{"compound": "CH3C(O)2CHC(CH3)O adsorbed on Co(0001)", "method": "rev-vdW-DF2", "net QTAIM charge on the adsorbate [e]": -1.78, "ΔΦ (after minus before adsorption) at one adsorbate per 0.85 nm² [eV]": -0.94, "highest-frequency harmonic mode of the adsorbate [1/cm]": 3038}
{"compound": "gas-phase reaction MoOCl4 + NH3 → MoOCl3(NH2) + HCl", "method": "CCSD(T)//PBE0-D3(BJ)", "remark": "not checked against measurements", "reaction enthalpy change, ΔH_rxn (298 K) [kJ mol⁻¹]": 8.7}
{"compound": "gas-phase conversion of SiF4 to SiF3NHNH2 via protonolysis by N2H4 with release of HF", "method": "CCSD(T)//ωB97X-D3(BJ)", "remark": "the same calculation in ωB97M-V missed its lab check on activation energies", "enthalpy of the singlet transition state relative to the separated reactants at 298 K [kJ mol⁻¹]": 114.4}
{"compound": "oxygen vacancy near the Al2O3/Al0.25Ga0.75N(0001) interface", "system": "interface 2, Al0.25Ga0.75N (000-1) (N face)/amorphous Al2O3, d = 4.7 Å into the Al2O3, site bonded to 3 Al atoms", "method": "HSE06", "remark": "one site in one model; a lower structure may be missing; this method missed its lab check", "effective correlation energy U (negative for negative-U behavior), charge state +1 [eV]": 0.26}
{"compound": "CH4 adsorbed on bare GaAs(110)", "system": "coverage 0.74 per nm², intact", "method": "r2SCAN+rVV10", "net atoms-in-molecules (Bader) charge on the adsorbate [e]": -0.02, "vacuum level shift upon adsorption [eV]": -0.11}
{"compound": "bare monoclinic ZrO2(-111)", "system": "ordered monolayer of the phosphonic acid C10H6F17O3P (R-PO(OH)2 → RPO3H* + H*, R = 1H,1H,2H,2H-perfluorodecyl, H* on a surface anion), 2.25 molecules per nm², 1 per cell", "method": "BEEF-vdW on rev-vdW-DF2 geometries", "remark": "this kind of calculation missed its lab check; such changes were mostly too negative; protons moved, so the layer isn't quite the equation's product", "work function shift relative to the uncoated surface, from the vacuum potential step in the absence of band bending [eV]": 0.29}
{"compound": "dissociation of gaseous SiH2(NH2) into SiH2 and NH2", "method": "B2GP-PLYP-D3(BJ)//ωB97X-D3(BJ)", "remark": "not checked against measurements", "bond dissociation energy D_0 [eV]": 3.49}
{"compound": "Ru", "space_group": "P6_3/mmc", "system": "isotropic in-plane tensile strain, (10-10) orientation, out-of-plane lattice spacing optimized", "method": "r²SCAN", "remark": "past the first instability in r2SCAN", "in-plane normal stress in the [-12-10] direction at the highest stress (tensile positive, compressive negative) [GPa]": 38.5, "in-plane normal stress σ ⊥ [-12-10] at σ_max (+ for tension) [GPa]": 50.9, "shortest Ru–Ru bond length at peak stress among bonds present in the unstrained crystal [Å]": 2.65, "length of the longest original Ru–Ru bond at the stress maximum [Å]": 3.06}
{"compound": "fluorinated wurtzite ZnO(0001), with 5.6 bridging F per nm²", "system": "surface F atom (bonded to 3 Zn; level with the surface's top heavy atom; one of 6 alike)", "method": "r2SCAN+rVV10", "remark": "the slab has an unscreened polarization field", "minimum F–Zn bond length [Å]": 2.07, "longest F–Zn bond [Å]": 2.18}
{"compound": "gas-phase reaction Hf(NEtMe)4 + NH3 → Hf(NH2)(NEtMe)3 + HNEtMe", "method": "PBE0-D3(BJ)", "magnitude of the imaginary frequency at the transition state [1/cm]": 1235, "r‡(N···H), breaking [Å]": 1.274, "r‡(Hf···N), breaking [Å]": 2.286, "forming N-H bond length in the transition state [Å]": 1.316, "forming Hf-N bond length in the transition state [Å]": 2.309}
{"compound": "polar orthorhombic (Pca21) Hf0.5Zr0.5O2 with Gd on 12.5% of the cation sites and Ta on 12.5% of the cation sites", "system": "stress-free, one quasi-random Hf12Zr12Gd4Ta4O64 cell", "method": "HSE06", "remark": "not checked against measurements; 4f levels left out", "calculated electronic band gap (counting any defect levels) [eV]": 5.2}
{"compound": "loss of one H atom from adsorbed CH3CH(CH3)OH to the Rh(111) surface, leaving CH3CH(CH3)O* and H*, at a CO precoverage of 9.9 per nm²", "system": "surface cell area 1.01 nm²", "method": "harmonic transition-state theory on optB88-vdW//rev-vdW-DF2", "remark": "the same calculation in rev-vdW-DF2 missed its lab check on clean surfaces' barriers; may be too fast, as any rise to the separated fragments isn't counted", "log10(kf/s⁻¹) at 200 °C": -1.3, "log10(kf/s⁻¹) at 300 °C": 1.2, "log10(kf/s⁻¹) at 400 °C": 2.9, "log10 of the reactive sticking probability at 300 °C, assuming no blocking by the layer": -9.5}
{"compound": "free pair of neutral aluminum and scandium atoms", "system": "lowest state found, E(AB) − E(A) − E(B)", "method": "scalar-relativistic ωB97M-V", "remark": "not checked against measurements", "interatomic potential at 0.45 Å [eV]": 859.5, "interatomic potential at 0.5 Å [eV]": 634.4, "interatomic potential at 0.6 Å [eV]": 373.2, "interatomic potential at 0.7 Å [eV]": 240.2, "interatomic potential at 0.8 Å [eV]": 164.7, "interatomic potential at 0.9 Å [eV]": 113.4}
{"compound": "β-ZrF4(-111)", "system": "reaction Zr(CH3)3* + F* → Zr vacancy + ZrF(CH3)3(g) at a top Zr atom (originally bonded to 6 F), 1.80 nm² cell", "method": "rev-vdW-DF2//r2SCAN+rVV10", "remark": "not checked against measurements", "E_des of the etch product [eV]": 1.34}
{"compound": "gas-phase reaction Mg(iBu)2 → Mg(iBu) + iBu", "method": "ωB97M-V//PBE0-D3(BJ)", "remark": "not checked against measurements", "bond strength as the dissociation enthalpy at T = 298 K [kJ mol⁻¹]": 254.9, "G(products) − G(reactants) at 298 K and 1 bar [kJ mol⁻¹]": 199, "G(products) − G(reactants) at 500 K and 1 bar [kJ mol⁻¹]": 157, "G(products) − G(reactants) at 700 K and 1 bar [kJ mol⁻¹]": 115}
{"compound": "gas-phase dissociative ionization e⁻ + CuCp(OH2) → CuCp + H2O⁺ + 2 e⁻", "method": "B2GP-PLYP-D3(BJ)//ωB97X-D3(BJ)", "remark": "not checked against measurements", "thermochemical reaction threshold ΔE(0 K) [eV]": 13.35}
{"compound": "the reaction Ta(NH2)Cl* → Ta(HCl)(NH)* on N-terminated ε-TaN(10-11)", "method": "harmonic transition-state theory on RPBE//rev-vdW-DF2", "log10(kf/s⁻¹) at 200 °C": -17.5, "log10(kf/s⁻¹) at 300 °C": -12.0, "log10(kf/s⁻¹) at 400 °C": -8.1, "common logarithm of the rate constant of the back reaction in s⁻¹ at 300 °C": 8.3}
{"compound": "an O vacancy with added 2 H near the interface of amorphous Al2O3 on amorphous SiO2", "system": "0.6 Å into the amorphous Al2O3 from interface 1", "method": "HISS", "remark": "one site in one model; the passivant doesn't stay bonded at the defect; includes a wider rearrangement of the stack; an unsure charge correction; its depth differs with its charge; the same calculation in HSE06 missed its lab check", "Et − Ev (+4/+2), a-Al2O3 [eV]": 2.33}
{"compound": "gaseous NiCl(OH)", "system": "name: chloro(hydroxo)nickel", "method": "B2GP-PLYP-D3(BJ)//ωB97X-D3(BJ)", "remark": "not checked against measurements; an electronic state is unsure", "IE_v [eV]": 11.30}
{"compound": "CH3CH2CH* → CH3CH2C* + H* on Mo(110)", "method": "harmonic transition-state theory on rev-vdW-DF2", "remark": "this method missed its lab check on barriers", "log10(kf/s⁻¹) at 200 °C": 12.0, "log10(kf/s⁻¹) at 300 °C": 12.3, "log10(kf/s⁻¹) at 400 °C": 12.5, "log10 of the reverse rate constant in s⁻¹ at 300 °C, per site at unit coverages": 4.9}
{"compound": "an extra Mg atom in hydrogenated amorphous silicon nitride (SiN:H) with 20% H", "system": "charge 0, mean over cells' lowest sites", "method": "DD-PBE0 on r2SCAN geometries", "remark": "not checked against measurements; the glass is a bond-switching model; the guest binds to a flaw of the glass in some cells", "solution energy referenced to the isolated Mg atom [eV]": -2.18}
{"compound": "first transition state for Al–N bond cleavage in Al(OH)2(H2O)-NHAl(OH)2(H2O) (AlN cluster model) by HCl in water", "system": "3 further explicit waters, etchant at 1 mol/L, its parts already together, a path on which the metal first binds the new group; at this point: Al-Cl forms", "method": "B3LYP-D4/C-PCM", "Al-N bond distance (bond to the leaving group) [Å]": 1.930, "abs(ν_imag) [1/cm]": 61, "d(Al–Cl) of the forming bond [Å]": 2.895, "angle θ between the incipient bond and the bond to the leaving group (LG) [deg]": 170}
{"compound": "wurtzite AlN", "space_group": "P63mc", "system": "interstitial N next to interstitial N, in its lowest form at each charge", "method": "HSE06", "remark": "not checked against measurements", "P_min (q = +2, EF at VBM), lowest principal value of the elastic dipole tensor Pij (P > 0 for expansion) [eV]": 15.8, "middle eigenvalue of the elastic dipole tensor, charge state +2, EF at the valence band maximum (positive for lattice expansion) [eV]": 23.9, "highest principal component of the elastic dipole tensor, P_max (charge state +2, Fermi level at the valence band maximum, positive for expansion of the host) [eV]": 33.4}
{"compound": "amorphous In-Ga-Zn oxide (In:Ga:Zn = 3:1:2)", "system": "12 O atoms (those within 4 Å of the defect) at interstitial H (charge -1; as H on metal; nearest metals In at 1.8 Å, Zn at 1.8 Å, In at 2.8 Å, Zn at 2.8 Å and Zn at 3.0 Å)", "method": "r²SCAN", "remark": "not checked against measurements; a learned potential made the glass; usually not the lowest form at this charge; includes a lasting rearrangement of the glass; without the cell's charged background, about 0.2 eV higher per unit of positive charge", "average initial-state O 1s core-level binding energy shift relative to the same atoms in the defect-free structure [eV]": 0.00}
{"compound": "Pt", "system": "substitutional Cu", "method": "RPBE", "remark": "the same calculation in PBEsol missed its lab check", "isotropic elastic dipole (positive for lattice expansion) [eV]": -4.4}
{"compound": "N dangling bond (backed by three Ga) near the interface of HfO2 on GaN(0001)", "system": "1.3 Å from the HfO2/N-face GaN(000-1) interface (interface 2), on the GaN side", "method": "HSE06", "remark": "one site in one model; the defect moves or rebonds away from this site; this method failed its lab check on Si and SiC", "+1/-1 CTL relative to the GaN VBM [eV]": 1.51, "depth of the (+1/-1) level below the GaN conduction band minimum [eV]": 1.70, "Et − Ev (+1/-1), a-HfO2 [eV]": 2.18, "thermodynamic transition level (+1/-1), energy below the conduction band minimum of amorphous HfO2 [eV]": 3.37}
{"compound": "interstitial H in amorphous In-Ga-Zn oxide (In:Ga:Zn = 1:1:4)", "system": "156-atom sample no. 5", "method": "DD-PBE0", "remark": "a learned potential made the glass; the activation energy is too high, to judge by measurements", "long-range Em from the lowest-energy site in the +1 charge state [eV]": 1.49}
{"compound": "O_S point defect in unsupported puckered 2D SnS", "method": "dielectric-dependent range-separated hybrid r2SCAN", "remark": "the defect holds the carrier little better than the perfect sheet does; an unsure charge correction; such values missed their lab check", "(+2/0) transition level above the valence band [eV]": 0.27, "(+2/0) transition level below the conduction band [eV]": 2.81, "ε(+2/0) − E_vac [eV]": -5.40}
{"compound": "unimolecular decomposition MoCl(CO)2⁻ → Cl⁻ + Mo(CO)2 in vacuum", "method": "ωB97M-V//ωB97X-D3(BJ)", "remark": "not checked against measurements; a ground state's spin is unsure", "ΔE_diss(0 K) [eV]": 3.15}
{"compound": "cubic BAs", "space_group": "F-43m", "system": "Ge on As's site, charge -1, no free-carrier scattering, 1e20 defects/cm³", "method": "HSE06 (partly with r2SCAN force constants) + T-matrix and Boltzmann transport", "remark": "the same calculation in r2SCAN missed its lab check on dopants that give free carriers; the change in the bonds probably reaches beyond the atoms calculated", "κL (300 K, defect mass perturbation only) [W/m-K]": 1540, "κ_lat at 300 K with the defect modeled as a pure force-constant perturbation [W/m-K]": 806}
{"compound": "interstitial H in a stack of monoclinic ZrO2(010) between TiN(001) electrodes", "system": "1.9 Å from the electrode's outer plane at interface 1, 9.2×10¹³ per cm²", "method": "LAK", "remark": "one site in one model; the defect moves or rebonds away from this site; not checked against measurements", "defect formation energy at the electrode Fermi level, referenced to H2 molecules [eV]": -0.28}
{"compound": "the second transition state in the aqueous cleavage of the Si-O bond of Si(OH)3-OSi(OH)3 (a cluster model of SiO2) by HO2⁻ (keeping its O-O bond)", "system": "3 further explicit waters, etchant at 1 mol/L, associative path; at this point: Si-O breaks", "method": "ωB97M-V/SMD//B3LYP-D4", "Wiberg index of the scissile Si–O bond to the leaving group": 0.22, "IAO-derived charge of the silicon center [e]": 1.88, "IAO partial charge of the leaving oxygen atom [e]": -1.05}